Calculated properties

compound; space group; method; formation energy [eV atom⁻¹]
Pt5Au; P4/mmm; RPA@r²SCAN; 0.01
B4 La1 Zr1; P6/mmm, No. 191; r²SCAN; -0.69